Simulation summary

formula; symmetry; system; theory; remark; result
bare Ru(0001); -; "reaction Ru(chd)(CO)3 → Ru(chd)(CO)2* + CO* (Ru(chd)(CO)3 = tricarbonyl(1,3-cyclohexadiene)ruthenium) at a full inhibitor layer of butanal (bound by butanal → C4H7O* + ½ H2; 3.8 per nm²), less one molecule per cell,, 1.57 nm² cell, gas at 10 Pa"; transition-state theory on r²SCAN+rVV10; "not checked against measurements; from a constrained structure, not a true saddle; the inhibitors move aside, over an unknown barrier; the rate leaves out the wait in a deeper state, so may be far too fast; the top may be a constrained point on the way into the layer; with estimated vibrations"; "log10(ν / s⁻¹) of the reaction out of the adsorbed state at 250 °C 13.5; log10(k/s⁻¹) from the adsorbed state at 250 °C 8.1"
amorphous phase of In-Ga-Zn-O with 3:1:2 cation stoichiometry; -; "O atom (bonded to 1 In, 1 Ga and 2 Zn; 3.25 Å from the defect) at interstitial H (charge +1; as a hydroxyl; nearest metals Zn at 2.3 Å, Zn at 2.3 Å, In at 2.6 Å, In at 2.9 Å and In at 3.0 Å)"; LAK on r²SCAN geometries; "such values missed their lab check; a learned potential made the glass"; ¹⁷O C_Q -2.66 MHz
thermal ALD of NiSi on Ni/Si-terminated NiSi(111) from Ni(dmap)2, then SiH2Cl2; -; doses: 10 Pa for 2 s then 100 Pa for 10 s, with 5 s purges, dmap: 1-dimethylamino-2-propoxide; a mean-field microkinetic model on rev-vdW-DF2 (worse than guessing on published processes); "this model missed its lab check; the precursor already loosens a ligand as it lands; the model has no sink for the precursor's carbon, so any that stays limits growth; saturation is unsure, as dense layers rebuild the surface; no growth of NiSi, with solid C favoured; that may be false, as this functional puts deposition too far uphill; not yet steady"; "net growth per cycle (GPC) of Ni at 200 °C -0.0083 atoms/nm²; net growth per cycle (GPC) of Si at 200 °C -0.0093 atoms/nm²"
hydrolytic scission by liquid water of the silicon–oxygen bond in SiF3-OPO(OH)2 (a cluster representing phosphorus-doped silica glass); -; microsolvated by 3 additional waters, in pure water, associative channel; LC-ωPBE-D3(BJ)/SMD//B3LYP-D4; "this method missed its lab check; the change with temperature is unreliable"; "base-10 logarithm of the per-bond Eyring rate (s⁻¹) in neat water at 80 °C 9.3; base-10 logarithm of the per-bond Eyring rate (s⁻¹) in neat water at 160 °C 10.0"
alpha-quartz SiO2; P3221; C on O's site, charge 0, spin 1, about C1 symmetry, nucleus: Si with 3 O at 1.61 to 1.62 Å and 1 C at 1.79 Å, 1.79 Å from the atom with the most spin, the lower in isotropic coupling's size of 2 such; r²SCAN on HSE06 geometries; -; Voronoi spin population of the atom 0.035 electrons
1T-HfS2; P-3m1; H on S's site; HSE06 hybrid DFT; "a further charge may be stable; this method missed its lab check"; "maximum stable charge state, q_max 1 e; minimum stable charge state 0.00 e"
InGaZnO4 in the amorphous state; -; "O atom (bonded to 1 In and 3 Ga; to 1 In and 2 Ga without the defect; 3.63 Å from the defect) at an O vacancy (charge +2; the missing O was bonded to 1 In, 1 Ga and 2 Zn; nearest metals Zn at 2.2 Å, Zn at 2.4 Å, In at 2.4 Å, Ga at 3.0 Å and In at 3.6 Å)"; LAK on r²SCAN geometries; "such values missed their lab check; a learned potential made the glass; includes a lasting rearrangement of the glass"; ¹⁷O C_Q 2.95 MHz
amorphous phase of In-Ga-Zn-O with 1:2:1 cation stoichiometry; -; Ga atom (bonded to 5 O at 1.79 to 2.34 Å), melt-quench model no. 2, without defects; r²SCAN with semicore states; "such values missed their lab check; a learned potential made the glass"; ⁷¹Ga NMR quadrupolar coupling parameter C_Q -31.7 MHz
gaseous TiH2F2; -; name: difluorodihydridotitanium; ωB97M-V//ωB97X-D3(BJ); -; "proportion of H 1s character in the vertically ionised molecular orbital 57 %; proportion of Ti 3d character in the vertically ionised molecular orbital 36 %; ionized-orbital character not attributable to occupied free-atom shells (vertical ionization) 4 %; root-mean-square radius of the orbital emptied on vertical ionisation 1.5 angstrom"
Si-I; -; Au at a substitutional site (Au_Si), defect charge +1, carrier-phonon scattering not included; PBEsol (partly with r²SCAN force constants) + T-matrix and Boltzmann transport; "the same calculation in r2SCAN missed its lab check on dopants that give free carriers; rough, as its electronic state depends on the k-points; the force constants are rough; sensitive to a small gap between the defect's levels"; "concentration of defects at which the phonon thermal conductivity at 300 K falls by 10% 3.5e+17 cm^-3; concentration of defects at which the phonon thermal conductivity at 300 K falls by 50% 1.1e+19 cm^-3"
rocksalt MgO; -; substitutional Zr on the Mg site (Zr_Mg), charge +2, atom: O with 1 Zr at 2.09 Å and 5 Mg at 2.16 to 2.17 Å, 2.1 Å from the defect; r2SCAN meta-GGA; -; "net Bader charge on O in the ground state -1.56 e; O Bader charge variation ΔQ with respect to the perfect lattice 0.11 e"
amorphous Si3N4 with NH2 and NH (rearranged, 3.4 HF adsorbed per nm²); -; reaction HF(g) → HF(surface, split or whole), A = 1.16 nm² per surface cell; r²SCAN+rVV10; "not checked against measurements; a rebuilt layer, which a real surface needn't reach; its edge-sharing tetrahedra may be unusually reactive; one patch of a glass that a learned potential made"; "mean energy of reaction for building up this coverage from zero -2.17 eV; mean energy of reaction for raising the coverage from 1.7 per nm² to this value -1.58 eV"
Os; #194; O_i diffusion, parallel to [001] (fastest direction), O2 pressure of 1 bar, dilute-solution approximation, ignoring compound precipitation; PBEsol + harmonic transition-state theory on rescaled r²SCAN geometries and vibrations; "the same calculation in r2SCAN missed its lab check on diffusivities; reaching this path from the most stable site may cost more"; "log10 permeability in atoms/(m·s) at 100 °C -37.1; log10 permeability in atoms/(m·s) at 400 °C -12.8; log10 permeability in atoms/(m·s) at 800 °C -1.5"
F-covered amorphous Al2O3 (7.2 F atoms/nm²); -; reaction Al* + 3 F* + 2 HNMe2(g) → Al vacancy + AlF(NMe2)2(g) + 2 HF(g) at a top Al atom (originally bonded to 2 O and 2 F), A = 1.11 nm² per surface cell; RPBE//r²SCAN+rVV10; "r2SCAN+rVV10 missed its lab check on which materials etch; one patch of a glass that a learned potential made; the surface is metastable, as it has a lower form"; overall ΔE per removed atom 3.86 eV
a-HfO2 with an OH site density of 6.7 sites/nm²; -; "reaction [C4H9S]* + HfCp(NMe2)3 → NMe2* + [C4H9S]Hf(C5H5)(NMe2)2 (HfCp(NMe2)3 = (cyclopentadienyl)tris(dimethylamido)hafnium) at a full inhibitor layer of butanethiol (bound by BuSH + OH* → C4H9S* + H2O; 3.3 per nm²), surface cell area 1.19 nm², p = 10 Pa"; transition-state theory on ωB97M-V//r²SCAN+rVV10; "not checked against measurements; from a constrained structure, not a true saddle; one patch of a glass that a learned potential made; with estimated vibrations"; "Ea(from adsorbed state, 250 °C) in the Arrhenius rate law 1.20 eV; log10(k/s⁻¹) from the adsorbed state at 250 °C 0.2; log kb (base 10, backward reaction, s⁻¹) at 250 °C 5.4; log10 γ (γ = reaction probability per collision) at 250 °C -10.3"
bare Cu(111) versus methylated amorphous SiO2 (SiOCH model) with 2.8 Si-CH3 per nm² and 1.4 OH per nm²; -; "initial uptake of RuO4 after the inhibitor (dimethylamino)trimethylsilane (100 Pa; a full layer wherever it stays), gas-phase precursor at a pressure of 10 Pa"; transition-state theory on rev-vdW-DF2//r²SCAN+rVV10 (no better than guessing on published processes); "this method missed its lab check on sticking probabilities; first steps on ideal surfaces, not a film's selectivity; one patch of a glass that a learned potential made; the slab may have a lower form; this approach missed its lab check on selectivity; uptake on Cu(111) may be too high; uptake on SiOCH is rough"; log10 of the ratio of the uptake rate on Cu(111) to that on SiOCH at 150 °C 13.4
anatase phase of TiO2; -; pseudomorphic (001) layer, equibiaxial strain +2%, crystal symmetry I41/amd; DFT (PBEsol); not checked against measurements; "softest optical mode frequency at Γ (24 atoms per cell, LO-TO splitting not included) 41 cm-1; highest Γ-point optical phonon frequency (24-atom cell, without LO-TO splitting) 768 cm-1"
single Ta dopant replacing a host atom 2.1 Å under the Mo(110) surface; -; -; rev-vdW-DF2; this method missed its lab check on pure metals; "formation energy of substitutional Ta on the Mo site (referenced to the elemental solids) -0.50 eV; seg. energy (ref. like site at depth 4.4 Å, negative favors this site) 0.03 eV"
amorphous phase of In-Ga-Zn-O with 5:1:3 cation stoichiometry; -; O atom (bonded to 2 In, 1 Ga and 1 Zn at 1.84 to 2.44 Å), melt-quench model no. 2, without defects; r²SCAN with semicore states; "such values missed their lab check; a learned potential made the glass"; ¹⁷O C_Q -3.97 MHz
surface-bound CH3CH2CH3 on aluminum-terminated θ-CuAl2(001); -; -; rev-vdW-DF2; -; C–C bond length in the adsorbate 1.53 angstrom
[Fe(NH2OH)3(H2O)3]³⁺(aq); -; "octahedral, sextet, ligand bound by 3 O on N, protonated at amine N ×3; ligand, in any protonation state: hydroxylamine"; B3LYP-D4/C-PCM with no outer waters; -; highest harmonic vibrational frequency 3809 cm-1
aqueous-phase Si–Br bond breaking induced by the HF2⁻ ion in SiH2(SiH3)–Br (model cluster for halogen-etched silicon); -; 3 additional explicit H₂O, etchant at 1 mol L⁻¹, associative reaction path; ωB97M-V/C-PCM//B3LYP-D4; "this method missed its lab check; no saddle was found, so a constrained structure stands in for it; in ωB97M-V/SMD it lies below a neighboring minimum, so is no barrier from that side"; ΔG‡(TS1) vs. separated reactants (Si–F formation, 25 °C) 34.1 kJ mol⁻¹
(0001) surface of AlN, three quarters of its topmost aluminum atoms capped by NH2 and the remainder by NH3, following adsorption of 8.0 HF per square nanometer; -; A = 1.00 nm² per surface cell; r²SCAN+rVV10; the polar slab has an unscreened field; "mean net atomic charge (Bader) before modification, surface N that gains 1 added H neighbors -1.53 e; average Bader charge on surface N atoms with 1 added H, after surface modification -1.43 e"
gaseous [InH2(SH)]2; -; -; PBE0-D3(BJ); -; "μ 1.31 D; HOMO eigenvalue -7.86 eV; calculated frontier orbital energy gap 6.91 eV; zero-point energy (ZPE) 118.2 kJ mol⁻¹; standard molar entropy S°_m(298 K) 401 J/(mol K); harmonic vibrational frequency of the most intense IR band 1865 cm-1"
gas-phase ion-pair formation e⁻ + Ti(SiMe3)Cl3 → Ti(SiMe3)Cl2⁺ (rearranged) + Cl⁻ + e⁻; -; -; r²SCAN-D4//ωB97X-D3(BJ); "not checked against measurements; a ground state's spin is unsure"; 0 K thermochemical threshold energy 7.97 eV
RuAl; Pm-3m; He trapped at a vacancy of Ru, He next to 8 Al and 6 Ru; r2SCAN meta-GGA; -; "He vibrational energy ħω (lowest of three modes, frozen host lattice) 55 meV; second-lowest of the three local vibrational mode energies of He (host atoms fixed) 55 meV; highest vibrational mode energy ħω of He (host atoms fixed) 55 meV"
vacancy-compensated Nd-doped Pca2₁ HfO2, Nd on 6.25% of cation sites and vacancies on 1.56% of O sites; -; zero stress, single Hf30Nd2O63 SQS, single domain, axis 1 ∥ long axis, axis 3 ∥ P (fluorite reference); DFT-LDA; not checked against measurements; "stiffness coefficient C11 396 GPa; stiffness coefficient C22 387 GPa; stiffness coefficient C33 378 GPa; stiffness coefficient C23 132 GPa; stiffness coefficient C13 130 GPa; stiffness coefficient C12 161 GPa"
single Mn atom on Se-deficient freestanding monolayer 1H-MoSe2, one Se atom removed from the top surface; -; -; r²SCAN+rVV10; "not checked against measurements; assumes that the spin changes freely"; "through-layer migration barrier for an atom landing on the upper face, relative to its landing site 3.31 eV; activation energy for passing through the sheet from below, starting from the landing site 1.31 eV"
wurtzite-phase ZnO(0001) ALD starting surface with 5.6 bridging hydroxyls (OH) per nm²; -; reaction O-H* + Hf(NMe2)4 → O-Hf(NMe2)3* + HNMe2 (first ligand exchange), lateral cell area of 1.08 nm²; RPBE//r²SCAN+rVV10; "r2SCAN+rVV10 missed its lab check on barriers; the polar slab has an unscreened field"; "energy barrier measured from the adsorbed state 0.23 eV; relative energy of the transition state (zero = separated reactants) -0.01 eV; reverse activation barrier measured from the adsorbed final state 0.74 eV; Ea,overall incl. desorption (largest energy increase from any state to a later one) 0.23 eV"
the gas-phase dissociative electron attachment e⁻ + Cp → C5H4⁻ (SMILES [C]1C=CC=C1) + H; -; parent molecule: cyclopentadienyl radical; CCSD(T)//ωB97X-D3(BJ); not checked against measurements; 0 K thermochemical threshold energy 3.07 eV
Sc on the Hf sublattice paired with a missing O atom at the 180° ferroelectric domain wall on (010) in polar orthorhombic (Pca2₁) Hf0.5Zr0.5O2; -; with the tetragonal pattern reversed and the polar layers in register, which is locally Pbca, cations ordered in planes that alternate along c, charge +1, defect at (0, 0, 0) and (0.25, -0.25, 0.25) of the non-polar parent's cell, 3-fold O site, one defect per 53 Å² of wall; PBEsol on r²SCAN+rVV10 geometries; "not checked against measurements; uncorrected for its images' field, which can attract the wall"; "domain-wall binding energy of the defect (positive = bound) 0.007 eV; unsigned energy difference of the defect between the two domains 0.000 eV"
clean Cu(111) surface; -; one impact of a neutral 25 eV Ar atom, incident along the normal, on a line that passes 1.39 Å from Cu at the top and 1.43 Å from Cu at the top, slab at 0 K; r²SCAN molecular dynamics; one trajectory, not a mean; "max. Ar depth relative to the highest host atom (positive below, negative above) -0.16 angstrom; minimum projectile–Cu distance along the trajectory 1.65 angstrom; highest recoil energy among the slab's copper atoms 5.27 eV"